Simulation summary

## low-density a-InGaZnO4 model with ρ = 5.24 g·cm⁻³, O atom (bonded to 2 In, 1 Ga and 1 Zn; 3.69 Å from the defect) at interstitial H (charge +1; as a hydroxyl; nearest metals In at 2.6 Å, In at 2.7 Å, Ga at 3.0 Å, Ga at 3.1 Å and Zn at 3.1 Å)
HSE06 on r2SCAN geometries results
remark: such values missed their lab check; a learned potential made the glass
¹⁷O C_Q: 2.02 MHz